DFT results

Q: What does PBEsol ΔSCF on r²SCAN+rVV10 geometries give for a surface W atom (bonded to H and 10 W, and to N of the adsorbate; 0.1 Å above the adsorbate-free surface's top heavy atom) beside reacted NH2 (split into NH (on W) and H (on W)) on bare W(110) (coverage 0.88 per nm²) (remark: its lab check passed, but had no case like this; other products may be lower)?
A: The W 4f7/2 BE (vs. EF, one-point calibration to experiment) is 31.40 eV and the tungsten 4f7/2 core-electron binding energy shift (ΔCEBE) from the same level in the substrate is 0.01 eV.